RPBE predicts that diffusion of silicon atoms through the body-centred cubic molybdenum lattice (remark: the same calculation in r2SCAN missed its lab check) has a ΔE_sub of Si relative to the most stable Si state there of 0.00 eV and an energy of the Si_Mo–V_Mo pair relative to the most stable Si state there of 2.60 eV.